Computed values

We ran HSE06 on CaHfO3 (R3c) and found that its formation energy is -3.45 eV per atom. Experimentally, CaHfO3 (Pnma) has a formation enthalpy of -433 kcal/mol, or -3.755 eV/atom (298 K).
We ran rev-vdW-DF2 on TlPb2BiAsF5 (R3m) (no spin) and found that its formation energy is -1.78 eV per atom.
When CuAlTe$_2$ (P$\bar{4}$m2) is calculated with r2SCAN, the formation energy is -0.42 eV per atom.
When Ge$_3$Si (P3m1) is calculated with HSE06, the formation energy is 0.03 eV per atom.
We ran r2SCAN+rVV10 on TlGa$_5$Te$_8$ (I$\bar{4}$m2) and found that its formation energy is -0.35 eV per atom.
When MgV$_2$S$_4$ (Pnnm) is calculated with r2SCAN, the formation energy is -1.26 eV per atom.
When MoFeGe (F$\bar{4}$3m) is calculated with r2SCAN+rVV10, the formation energy is -0.06 eV per atom.
When KAgV2Te2O12 (Cm) is calculated with r2SCAN+U, the formation energy is -1.63 eV per atom.
We ran r2SCAN on HgSi$_{32}$C$_{32}$ (P$\bar{3}$m1) and found that its formation energy is -0.26 eV per atom.
We ran r2SCAN on ZrV (Pm-3m) and found that its formation energy is -0.09 eV per atom.
We ran r2SCAN on Au (P$\bar{3}$c1) and found that its formation energy is 0.02 eV per atom.
When CsFeF$_6$ (Cmmm) is calculated with r2SCAN+U, the formation energy is -2.27 eV per atom.
We ran r2SCAN+rVV10 on MoTe (P6$_3$/m) and found that its formation energy is -0.24 eV per atom.
We ran r2SCAN on YGeSbTe4 (Cm) and found that its formation energy is -0.64 eV per atom.
We ran rev-vdW-DF2 on Ge$_2$Te$_3$ (R$\bar{3}$m) and found that its formation energy is -0.03 eV per atom.
We ran r2SCAN+U on LuCu$_6$Ta$_7$O$_{22}$ (C2) and found that its formation energy is -2.58 eV per atom.